orthorhombic PtPdGeSi (Pmn21) by PET-MAD-S 1.6 (machine-learned potential) => volume 15.6 Å³ per atom
hexagonal TaInS2 (P-6m2) by DFT-PBE => volume 21.4 Å³ per atom